compound	space group	method	result
TaSn2	Fddd	PET-OMAD-S (machine-learned potential)	shear modulus (VRH average) 53.02 GPa; Young's modulus (Voigt–Reuss–Hill average) 136.6 GPa; ν (Hill average) 0.288; aggregate compressional wave velocity VP 4.098 km s⁻¹; polycrystalline transverse sound velocity 2.235 km s⁻¹; θD from elastic constants 265.6 K
CoPt3Cu4	C2/m	SevenNet-l3i5 (machine-learned potential)	shear modulus (VRH average) 59.50 GPa; Young's modulus (Voigt–Reuss–Hill average) 162.6 GPa; ν (Hill average) 0.366; aggregate compressional wave velocity VP 4.489 km s⁻¹; polycrystalline transverse sound velocity 2.063 km s⁻¹; θD from elastic constants 291.8 K
MnPdNiGa	I-4m2	PET-OMat-S (machine-learned potential)	shear modulus (VRH average) 49.93 GPa; Young's modulus (Voigt–Reuss–Hill average) 133.4 GPa; single-crystal elastic constant C11 171.1 GPa; single-crystal elastic constant C12 102.5 GPa; single-crystal elastic constant C13 125.7 GPa; single-crystal elastic constant C33 178.7 GPa
LiNbRhTl	F-43m	PET-OMat-S+D3(BJ) (machine-learned potential)	shear modulus (VRH average) 60.01 GPa; Young's modulus (Voigt–Reuss–Hill average) 158.3 GPa; single-crystal elastic constant C11 193.3 GPa; single-crystal elastic constant C12 121.8 GPa; single-crystal elastic constant C44 84.88 GPa; ν (Hill average) 0.319
RbNa2Li3P2	R-3m	PET-OMAD-S (machine-learned potential)	shear modulus (VRH average) 12.17 GPa; Young's modulus (Voigt–Reuss–Hill average) 30.60 GPa; single-crystal elastic constant C11 30.27 GPa; single-crystal elastic constant C12 13.56 GPa; single-crystal elastic constant C13 14.47 GPa; single-crystal elastic constant C33 48.38 GPa
CuIn3As2Se2	P-4m2	SG4	shear modulus (VRH average) 22.49 GPa; Young's modulus (Voigt–Reuss–Hill average) 59.89 GPa; single-crystal elastic constant C11 98.03 GPa; single-crystal elastic constant C12 32.67 GPa; single-crystal elastic constant C13 49.49 GPa; single-crystal elastic constant C33 74.24 GPa
BeCdHgS3	Cm	PET-MAD-S 1.6 (machine-learned potential)	shear modulus (VRH average) 25.43 GPa; Young's modulus (Voigt–Reuss–Hill average) 67.83 GPa; ν (Hill average) 0.334; aggregate compressional wave velocity VP 4.322 km s⁻¹; polycrystalline transverse sound velocity 2.159 km s⁻¹; θD from elastic constants 260.5 K
Co4PtCu	Pmm2	EAM (force field)	shear modulus (VRH average) 54.77 GPa; Young's modulus (Voigt–Reuss–Hill average) 149.0 GPa; ν (Hill average) 0.360; aggregate compressional wave velocity VP 4.623 km s⁻¹; polycrystalline transverse sound velocity 2.163 km s⁻¹; θD from elastic constants 319.5 K